Calculations on C15 ScCo₂ with LDA yield a density of states within about 0.2 eV of the Fermi level of 1.255 states/eV per atom and a largest spin moment on one atom of 0.000 μB.
With LAK, we obtain for CrSO₆ (space group P4/mmm) a density of states within about 0.2 eV of the Fermi level of 0.294 states/eV per atom, a spin polarisation near the Fermi level of 1.48 % and a largest spin moment on one atom of 1.564 μB.
With PBEsol+U, we obtain for Gd₃Pt₂AuIn₃ intermetallic (space group P6̄2m) a density of states within about 0.2 eV of the Fermi level of 0.549 states/eV per atom, a spin polarisation near the Fermi level of -17.82 % and a largest spin moment on one atom of 6.925 μB.
Calculations on Mo₆SnPb intermetallic (space group Pm3̄) ((001) biaxial strain, ε∥ = +1.5%, ε⊥ = 0) with r2SCAN yield a density of states within about 0.2 eV of the Fermi level of 0.571 states/eV per atom, an energy relative to the unstrained cell of 11.45 meV/atom and a mean in-plane stress, positive in tension of 7.298 GPa.
With WC, we obtain for NbAu₂ intermetallic (space group P6/mmm) (+3% isotropic strain within the (0001) plane) (remark: doubtful) a density of states within about 0.2 eV of the Fermi level of 0.332 states/eV per atom and a mean Fermi velocity of 5.114 10⁵ m/s.
Calculations on B20 CrGe (space group P2₁3) with rev-vdW-DF2 yield a density of states within about 0.2 eV of the Fermi level of 1.011 states/eV per atom, a spin polarisation near the Fermi level of 25.80 % and a largest spin moment on one atom of 0.726 μB.
Calculations on W2IrPtNi2 (space group P4mm) with r2SCAN (remark: doubtful) yield a density of states within about 0.2 eV of the Fermi level of 0.879 states/eV per atom.
Calculations on the lithium ruthenium oxide LiRuO₃ (space group R3̄m) with r2SCAN-L yield a density of states within about 0.2 eV of the Fermi level of 0.516 states/eV per atom.
With r2SCAN, we obtain for Pt₅InAl₄ intermetallic (space group P4/mmm) a density of states within about 0.2 eV of the Fermi level of 0.276 states/eV per atom.
With HISS, we obtain for Ti2InTe4 (space group P2/m) (remark: doubtful) a density of states within about 0.2 eV of the Fermi level of 0.460 states/eV per atom.
Calculations on V₃PdCu intermetallic (space group I4mm) (+1.5% isotropic strain within the (001) plane) with MS1 yield a density of states within about 0.2 eV of the Fermi level of 0.791 states/eV per atom.
Calculations on CdMgSTe (space group I4̄m2) (at 6 GPa) with PBEsol yield a density of states within about 0.2 eV of the Fermi level of 0.102 states/eV per atom.
Calculations on ZrNbCN (space group Pmma) (+0.5% isotropic strain within the (001) plane) with TM yield a density of states within about 0.2 eV of the Fermi level of 0.245 states/eV per atom, an energy relative to the unstrained cell of 1.091 meV/atom and a mean in-plane stress, positive in tension of 3.078 GPa.
Calculations on UAsS (space group I4/mmm) with r2SCAN yield a density of states within about 0.2 eV of the Fermi level of 0.754 states/eV per atom, a spin polarisation near the Fermi level of 78.63 %, a shear modulus (Hill average) of 57.97 GPa, a Young's modulus (Hill average) of 142.6 GPa, an elastic constant C11 of 167.7 GPa and an elastic constant C12 of 65.50 GPa.
Calculations on Hf3SSeTe4 (space group P3m1) with rev-vdW-DF2 yield a density of states within about 0.2 eV of the Fermi level of 0.246 states/eV per atom.
Calculations on the niobium sulfide NbS₂ (space group R3̄m) ((0001) biaxial strain, ε∥ = +2.4%, ε⊥ = 0) with LDA yield a density of states within about 0.2 eV of the Fermi level of 0.651 states/eV per atom, a mean Fermi velocity of 4.160 10⁵ m/s, an energy relative to the unstrained cell of 12.74 meV/atom and a mean in-plane stress, positive in tension of 4.436 GPa.